| crystal | space group | theory | calculated G0W0 band gap [eV] |
|---|---|---|---|
| BeLiBO₃ | #2 | G0W0@r2SCAN | 9.91 |